Computed values

| Compound | Space group | Functional | Real relative permittivity (n² − k²) at 633 nm | Optical dielectric constant (imaginary part, 633 nm) |
|---|---|---|---|---|
| MgNiRuGa | Pmmm | r2SCAN | -1.3 | 19 |
| Ta4NbRu5 | P4/mmm | r2SCAN | 8.6 | 23 |
| V$_2$Ni$_6$Ir | C2/m | r2SCAN | -5.8 | 45 |
| Zr$_3$S$_4$ | Cmmm | r2SCAN | -7.2 | 5.0 |
| Y$_2$MnInC | P4/mmm | r2SCAN | 5.0 | 17 |
| Tm$_3$Pt$_2$Ga$_9$ | Immm | r2SCAN | 4.3 | 25 |
| Chevrel-phase PrMo$_6$S$_8$ | - | r2SCAN | 19 | 12 |
| LaY2InN | P4/mmm | r2SCAN | 0.16 | 17 |
| LaScNi$_4$Ga$_2$ | P$\bar{6}$m2 | r2SCAN | 0.55 | 16 |
| antiperovskite Tb$_3$AlC | - | r2SCAN | 12 | 18 |
| BaSn$_2$ | P6$_3$/mmc | r2SCAN | 12 | 19 |
| PtSc6Se5 | C2/m | r2SCAN | 0.52 | 8.1 |
| Y4GaCTe | Cmcm | r2SCAN | 0.69 | 15 |
| GdPo | P-6m2 | r²SCAN+rVV10 | 9.5 | 7.6 |
| Sr$_2$Pd$_6$InGe | C2/m | r2SCAN | 1.8 | 17 |
| Ti3CS3 | P21/m | r2SCAN | 6.0 | 13 |